1. hydroxylated α-cristobalite SiO$_{2}$(101) (single silanols, 4.9 OH/nm²), reaction Al-O-H* + Zr(NMe2)4 → Al-O-Zr(NMe2)3* + HNMe2 (next cycle's ligand exchange; following O-H* + AlMe3 → O-AlMe2* + CH4 and then O-AlMe2* + H2O → O-AlMe(OH)* + CH4 and then O-AlMe(OH)* + H2O → O-Al(OH)2* + CH4; the grafted Al is bonded to one O and one OH of the surface), 1.63 nm² supercell: HSE06-D3(BJ)//r2SCAN+rVV10 (remark: other bonds change too; the starting surface has a lower form) theoretical gap of the thin slab with its surface states (at the transition state) 4.70 eV, theoretical gap of the thin slab with its surface states (after the step, with any gaseous product gone) 4.64 eV, highest occupied level of the slab (after the step, with any gaseous product gone, relative to vacuum) -5.79 eV, lowest unoccupied level of the slab (after the step, with any gaseous product gone, relative to vacuum) -1.14 eV
2. pristine Pd(111), surface Pd atom (bonded to 9 Pd, and to Br of the adsorbate; level with the adsorbate-free surface's top heavy atom; one of 3 alike) beside reacted HBr (split into Br (on Pd) and H (on Pd)), adsorbed at a surface density of 0.95 × 10¹⁴ per cm²: r2SCAN ΔSCF on r2SCAN+rVV10 geometries (remark: other products may be lower) core-level Pd 3d5/2 binding energy (from the Fermi level, calibrated to one measured line) 335.08 eV, core-level Pd 3d5/2 binding-energy shift (relative to the substrate's own line) -0.01 eV, initial-state part of the Pd 3d5/2 shift (relative to the substrate's own line) -0.15 eV, final-state (screening) part of the Pd 3d5/2 shift (relative to the substrate's own line) 0.14 eV
3. amorphous 5:1:6 indium-gallium-zinc oxide, O atom (bonded to 2 In and 1 Ga; to 3 In and 1 Ga without the defect; 3.43 Å from the defect) at interstitial H (charge -1; as a hydroxyl; nearest metals Zn at 2.6 Å, In at 2.7 Å, Ga at 2.8 Å, Zn at 2.8 Å and In at 2.8 Å): r²SCAN (remark: not checked against measurements; a learned potential made the glass; it may ionize in a larger cell; metals trap two of the electrons, and in HSE06 such forms are almost never as stable as charge +1; without the cell's charged background, about 0.2 eV higher per unit of positive charge; with the core hole its sign may differ) initial-state O 1s binding-energy shift (relative to its element's mean in the defect-free film) 0.06 eV, initial-state O 1s binding-energy shift (relative to the same atom without the defect) -0.33 eV
4. clean GaAs(001)-c(4×4)β, strained by −3.0% in its plane, neutral Si atom on Ga's site, 1.20 nm² surface cell: r2SCAN+rVV10 (remark: this method missed its lab check) segregation energy from the ninth atomic layer to the third atomic layer (negative if favourable) -0.83 eV, segregation energy from the ninth atomic layer to the fifth atomic layer (negative if favourable) -0.36 eV, segregation energy from the ninth atomic layer to the seventh atomic layer (negative if favourable) -0.18 eV
5. OH on Ru/Si-terminated CsCl-type RuSi(110) precovered with 14.4 Si atoms per square nanometre, surface cell area 0.97 nm²: rev-vdW-DF2 (remark: the surface itself rearranges; an adsorbed state may be short-lived) net Bader charge on the adsorbate -0.81 e, work function change on adsorption -0.04 eV, highest harmonic wavenumber of the adsorbate 3696 cm-1
6. SiH$_{4}$* → SiH$_{3}$* + H* step on Si-terminated t-WSi$_{2}$(112) at a CH$_{3}$ precoverage of 4.8 nm⁻², surface cell area 1.24 nm²: r2SCAN+rVV10//rev-vdW-DF2 (remark: the same calculation in rev-vdW-DF2 missed its lab check on clean surfaces' barriers; the saddle is mainly another motion than the bond's breaking) activation barrier from the adsorbed reactant 0.73 eV, reverse activation barrier from the separately adsorbed products 1.16 eV, energy of the transition state relative to the gas-phase reactant 0.55 eV
7. cleavage of the Si–O bond in Si(CH$_{3}$)F$_{2}$-OSiH$_{3}$, a molecular model of low-k organosilicate glass, by aqueous HF, microsolvated by 3 extra waters, 1 mol/L etchant, associative route: DLPNO-CCSD(T)/CBS//B3LYP-D4 plus ωB97M-V/SMD solvation (remark: this method missed its lab check) Gibbs energy barrier at 25 °C (largest rise from the reactants or any minimum reached first) 63.7 kJ/mol, log10 of the Eyring rate per bond in s⁻¹ (25 °C, 1 mol/L of etchant) 1.6
8. 3C-silicon carbide, $\mathrm{C_{Si}}$-$\mathrm{Al_{Si}}$ complex, energetically preferred configuration in each charge state: HSE (remark: not checked against measurements) transition level above the valence band top at a hydrostatic volume change of -1.5% (0/-1) 0.472 eV, transition level above the valence band top at a hydrostatic volume change of +1.5% (0/-1) 0.473 eV, transition level above the valence band top at -2% biaxial strain in the (001) plane in the most favourable orientation (0/-1) 0.441 eV, transition level above the valence band top at +2% biaxial strain in the (001) plane in the most favourable orientation (0/-1) 0.382 eV, transition level above the valence band top at -1% strain under uniaxial stress along [110] in the most favourable orientation (0/-1) 0.431 eV, transition level above the valence band top at +1% strain under uniaxial stress along [110] in the most favourable orientation (0/-1) 0.442 eV
9. hydroxylated m-HfO$_{2}$(001) (7.6 bridging OH nm⁻²), reaction O-Zr(C5H5)(NMe2)2* + H2O → O-Zr(C5H5)(NMe2)(OH)* + HNMe2 (co-reactant's ligand exchange; following O-H* + ZrCp(NMe2)3 → O-Zr(C5H5)(NMe2)2* + HNMe2; the grafted Zr is bonded to two O and one OH of the surface), 1.06 nm² supercell: r2SCAN+rVV10 (remark: not checked against measurements) adsorption energy before reaction (negative if bound) -1.00 eV, reaction energy (from the separated reactants to the separated products) -0.41 eV, reaction energy (from the separated reactants to the separated products, at the best site found) -1.25 eV, reaction energy (from the separated reactants to the adsorbed products, before desorption) -1.27 eV, desorption energy of the gaseous product 0.86 eV
10. amorphous In-Zn oxide (In:Zn = 1:3), O atom (bonded to 1 In and 3 Zn at 1.91 to 2.17 Å), defect-free, quenched sample 7: r2SCAN with semicore states (remark: such values missed their lab check; a learned potential made the glass) quadrupole coupling C_Q of ¹⁷O 1.94 MHz
11. amorphous 2:2:1 indium-gallium-zinc oxide, mean spectrum of 8 random O atoms, pristine, quenched model 8, 1 eV broadening, energies calibrated against the measured ZnO peak: LAK with a full core hole on r2SCAN geometries (remark: such values missed their lab check; a learned potential made the glass) onset of the O K-edge absorption (where the cross-section reaches 0.25 Mb) 532.06 eV, centroid of the O K-edge absorption (over 528 to 548 eV) 538.53 eV, peak energy of the O K-edge absorption (1st of 2 peaks) 533.9 eV, peak energy of the O K-edge absorption (2nd of 2 peaks) 538.2 eV
12. rhombohedral indium gallium zinc oxide (ZnInGaO$_{4}$) (R3m), $\mathrm{Ce_{In}}$, ordered approximant, +1 charged defect, excl. free-carrier scattering, directional avg.: HSE06 (partly with r2SCAN force constants) + T-matrix and Boltzmann transport (remark: the same calculation in r2SCAN missed its lab check on dopants that give free carriers; the defect's scattering is probably a little low; the real, disordered material conducts heat much less well) lattice thermal conductivity at 300 K (1e17 defects/cm³) 24.6 W/(m K), lattice thermal conductivity at 300 K (1e18 defects/cm³) 24.6 W/(m K), lattice thermal conductivity at 300 K (1e19 defects/cm³) 24.4 W/(m K), lattice thermal conductivity at 300 K (1e20 defects/cm³) 22.6 W/(m K), lattice thermal conductivity at 300 K (1e21 defects/cm³) 16.2 W/(m K)